First-principles data

Compound; Symmetry; Theory; Net magnetic moment [μB per atom]
Ni4Pt7; P-1; DFT-r2SCAN; 0.57
Pt₂Ru; I4/mmm; DFT-r2SCAN; 0.00
Ti₄CrS₈; R3̄m; DFT-r2SCAN; 0.23
CrPdO₂ delafossite; -; r2SCAN+U; 0.00
Ti3VAl2; Cmmm; DFT-r2SCAN; 0.13
MnZn₄Se₅; Cm; DFT-r2SCAN; 0.00
CrMoS4; P-6m2; r2SCAN+rVV10; 0.00
Ni2Ir; C2/m; DFT-r2SCAN; 0.71